Compound; Symmetry; System; Method; Remark; Result
bare bixbyite Sc2O3(111); -; top Sc atom (originally bonded to 5 O) carrying 2 CF3COO (the surface has 2 H on its O atoms), 1.67 nm² cell; r2SCAN+rVV10; a state may be metastable; "Bader charge of the Sc atom 2.10 e; total Bader charge of the ligands -1.65 e; outward displacement of the Sc atom 0.14 Å; length of the Sc atom's shortest bond to the surface 1.92 Å; number of the Sc atom's remaining bonds to the surface 4"
5-fold site on the ScF3(100) surface; -; top Sc atom (originally bonded to 5 F) carrying 1 en (en = ethylenediamine), in-plane supercell area: 1.62 nm2; r2SCAN+rVV10; includes a rearrangement of the surface; "Bader charge of the Sc atom 2.24 e; total Bader charge of the ligands 0.19 e; outward displacement of the Sc atom 0.30 Å; length of the Sc atom's shortest bond to the surface 2.06 Å; number of the Sc atom's remaining bonds to the surface 5"
alpha-AlF3; R-3c; Sc on Al's site; r2SCAN meta-GGA; -; "Bader charge of the Sc atom (defect charge 0) 2.29 e; Bader charge of the Sc atom (defect charge -1) 1.72 e"
Si2CN4; Aea2; Sc_C; r2SCAN meta-GGA; this charge state isn't settled; "Bader charge of the Sc atom (defect charge +3) 1.87 e; Bader charge of the Sc atom (defect charge +2) 1.90 e; Bader charge of the Sc atom (defect charge +1) 1.86 e; Bader charge of the Sc atom (defect charge 0) 1.85 e; Bader charge of the Sc atom (defect charge -1) 1.89 e; Bader charge of the Sc atom (defect charge -2) 1.94 e"
GaAl7N8; Cm; Sc_Ga, alloy with ordered site occupancies; r2SCAN meta-GGA; -; Bader charge of the Sc atom (defect charge 0) 1.88 e